Simulation summary

With r²SCAN+rVV10, we obtain for an unsupported (100) nanosheet comprising 8 cationic layers of t-ZrO₂ (P42/nmc) (Miller indices referred to a 3.6 × 3.6 × 5.2 Å cell, under -3% biaxial strain, clean surfaces) (remark: not checked against measurements) a bulk energy difference ΔE (equally strained parent crystal minus unstrained monoclinic P21/c) of 123.8 meV per cation.